Within r2SCAN, a dilute Si solute in zeta-Mn2N [Pbcn] (remark: it replaces Mn) is found to have an E_sol at the solubility limit of 2.31 eV and a volume change ΔV of 1.7 Å³ per solute atom.